{"formula": "Ag3Au3O4", "sg": "R-3m", "xc": "HSE06 hybrid DFT", "density of states within about 0.2 eV of the Fermi level [states/eV per atom]": 0.471}
{"formula": "trigonal Sn2GeSi9", "sg": "P3m1", "case": "ε_[0001] = +1.2%, uniaxial", "xc": "r²SCAN-L", "density of states within about 0.4 eV of the Fermi level [states/eV per atom]": 0.121, "energy relative to the unstrained cell [meV/atom]": 1.822, "uniaxial stress, positive in tension [GPa]": 2.167}
{"formula": "tetragonal yttrium zirconium carbide YZrC2", "sg": "P4/mmm", "xc": "r2SCAN meta-GGA", "density [g/cm³]": 5.841, "mean distance to the nearest neighbour [Å]": 2.437, "lattice constant a [Å]": 3.446, "lattice constant c [Å]": 4.887, "mean distance from the C site to its 6 nearest neighbours [Å]": 2.439}
{"formula": "monoclinic hafnium selenide HfSe3", "sg": "P21/m", "case": "ε_[010] = +0.75%, uniaxial", "xc": "r²SCAN+D3(BJ)", "energy relative to the unstrained cell [meV/atom]": 0.499, "uniaxial stress, positive in tension [GPa]": 0.943}
{"formula": "tetragonal Ta-W-Mo compound TaW5Mo2", "sg": "I4/mmm", "xc": "PET-OMat-S (machine-learned potential)", "lowest optical phonon at the zone centre (negative if imaginary) [cm⁻¹]": 111.7}
{"formula": "rhombohedral Ba-Sr-Pd-Ga compound BaSrPdGa", "sg": "R3m", "case": "2 GPa", "xc": "PET-OMAD-S (machine-learned potential)", "remark": "without LO-TO splitting", "highest zone-center phonon frequency [cm⁻¹]": 198}
{"formula": "monoclinic SrTeF6", "sg": "C2/m", "xc": "DD-RSH-CAM", "computed band gap [eV]": 8.76}
{"formula": "trigonal GaAlSeS", "sg": "P3m1", "case": "ε_biax = -3% in the (0001) plane", "xc": "PBEsol+D3(BJ)", "energy relative to the unstrained cell [meV/atom]": 16.85, "mean in-plane stress, positive in tension [GPa]": -4.215}